First-principles data

optB88-vdW gives ordered Sn₀.₂₅Ge₀.₂₅Si₀.₅O₂ (No. 65) an electron effective mass of 0.28 mₑ.

optB88-vdW predicts that ordered GeS₀.₅Se₀.₅ (No. 166) (remark: doubtful: the gap is so narrow that the bands may be inverted) has an electron effective mass of 0.11 mₑ.

DFT-PBEsol predicts that H2TeO3 (P1) has an electron effective mass of 0.86 mₑ.

PBE+D3(BJ) gives ordered Hf₀.₆Zr₀.₄S₂ (No. 12) ([010] axis strained by +2%, remaining dimensions unchanged) (remark: doubtful) an electron effective mass of 0.61 mₑ.

SCAN predicts that AlBNAs (No. 187) ((0001) plane strained biaxially by +1%, remaining dimensions unchanged) has an electron effective mass of 0.27 mₑ.

GLLB-SC predicts that cubic perovskite rubidium lead trichloride (P = 2 GPa) has an electron effective mass of 0.27 mₑ.

GFN1-xTB (tight binding) predicts that ordered WS₀.₇₅Se₁.₂₅ (No. 156) ([0001] axis strained by +2.25%, remaining dimensions unchanged) (remark: doubtful: it relaxed to a cell whose proportions differ from the given one's by over 8%) has an electron effective mass of 0.80 mₑ.

PBEsol+D3(BJ) gives Al4AsSb2P (Pm) an electron effective mass of 0.13 mₑ.

DFT-PBEsol gives Ti₂GeO₆ (No. 5) (remark: doubtful) an electron effective mass of 1.98 mₑ.

DFT (LDA) predicts that beta-silicon nitride ([0001] axis strained by -1.5%, remaining dimensions unchanged) (remark: doubtful) has an electron effective mass of 0.68 mₑ. Experimentally, Si3N4 (amorphous) has an electron mass of 0.5 m_e (film, approximate value).

r2SCAN+D3(BJ) predicts that Hf₂TiS₆ (No. 12) (biaxially strained by +2% in the (001) plane) (remark: doubtful) has an electron effective mass of 0.94 mₑ.

DFT-r2SCAN gives Ca3SiSe (Imma) (-1% biaxial strain in the (001) plane) an electron effective mass of 0.56 mₑ.

DFT-r2SCAN gives ordered YSc₀.₅In₀.₅N₂ (No. 166) (biaxially strained by +3% in the (101̄0) plane) (remark: doubtful) an electron effective mass of 0.48 mₑ.

DFT-PBEsol predicts that ScPO4 (I-4) (+2.4% biaxial strain in the (001) plane, other dimensions held) (remark: doubtful) has an electron effective mass of 7.32 mₑ.

rSCAN gives cubic perovskite BTO an electron effective mass of 0.62 mₑ. Experimentally, BaTiO3 (phase not stated) has an electron mass of 10 m_e (smallest effective mass, slightly oxygen-deficient).

GFN1-xTB (tight binding) predicts that an isolated sheet of ordered WS₀.₅Se₁.₅ (ΔL/L0 = +3% along the in-plane direction orthogonal to a shortest lattice vector, other dimensions clamped) has an electron effective mass of 0.43 mₑ.

DFT-PBEsol gives natisite-type Li₂TiGeO₅ (P = 5 GPa) (remark: doubtful) an electron effective mass of 2.57 mₑ.

rSCAN predicts that KYHf₂O₆ (No. 38) (P = 15 GPa) (remark: doubtful) has an electron effective mass of 0.77 mₑ.

PBE+D3(BJ) predicts that Ca3Ga2O5Cl2 (I4/mmm) has an electron effective mass of 0.39 mₑ.

PBE+D3(BJ) gives ZnGaAlO4 (Imma) (+2.4% biaxial strain in the (001) plane) an electron effective mass of 0.28 mₑ.

PW91 gives alpha-quartz silica (No. 152) (biaxially strained by -2.4% in the (0001) plane) an electron effective mass of 0.62 mₑ. Experiment gives SiO2 (amorphous) an electron mass of 0.5 m_e (film, tunnelling effective mass, thermally grown thin oxide, Fowler-Nordheim tunnelling).

DFT-PBEsol predicts that Zr₃Si₃N₈ (No. 174) (in the Ge₃Si₃N₈ lattice) has an electron effective mass of 0.46 mₑ.

DFT-r2SCAN predicts that ordered Cd₀.₂Hg₀.₄Zn₀.₄S (No. 44) has an electron effective mass of 0.12 mₑ.

DFT-PBEsol predicts that AgCuSc₂S₄ (No. 82) has an electron effective mass of 0.88 mₑ.

DFT-PBEsol predicts that ordered Ga₁.₅Al₀.₅O₃ (No. 8) (uniaxial strain ∥ [001]: +0.75%) has an electron effective mass of 0.25 mₑ.

SCAN predicts that BaAl2ZrO6 (P4/mmm) has an electron effective mass of 0.67 mₑ.

DFT-r2SCAN gives GaInBN₃ (No. 156) an electron effective mass of 0.19 mₑ.

GFN1-xTB (tight binding) predicts that beta-copper mercury iodide (uniaxial strain ∥ [110]: -2.4%) has an electron effective mass of 0.21 mₑ.

DFT-r2SCAN predicts that TiGeSiO₆ (No. 3) (remark: doubtful) has an electron effective mass of 3.22 mₑ.

DFT-PBEsol predicts that ordered Ge₁.₅Si₁.₅N₄ (No. 174) (biaxially strained by -2.25% in the (0001) plane) has an electron effective mass of 0.39 mₑ.

DFT-PBEsol gives MgAl₂HfO₆ (No. 51) (Pmma configuration, 67% heteroatomic pairs) an electron effective mass of 0.80 mₑ.

DFT-PBEsol gives Ba₂SrTi₃O₉ (No. 38) (biaxially strained by -0.5% in the (001) plane) an electron effective mass of 0.62 mₑ.